When YAu3As2 [C2/m] is calculated with DFT (PBEsol), the mean Y-site bond distance (CN = 12) is 3.128 Å.